When the initially bare AlN(10-10) surface at HBr coverage of 4.3 nm⁻² (lateral cell area of 0.93 nm²) is calculated with r2SCAN+rVV10 (remark: from a provisional projection), the mean H-N ICOHP for added H bonded to 1 N is -8.49 eV and the mean H-N bond order (ICOBI) for added H bonded to 1 N is 0.82.

We ran r2SCAN+rVV10 on HCl-adsorbed β-Si<sub>3</sub>N<sub>4</sub>(10-10) (1.5 molecules/nm², initially bare) (lateral cell area of 1.32 nm²) (remark: a rebuilt layer, which a real surface needn't reach; from a provisional projection) and found that its mean H-N ICOHP for added H bonded to 1 N is -8.61 eV and its mean H-N bond order (ICOBI) for added H bonded to 1 N is 0.82.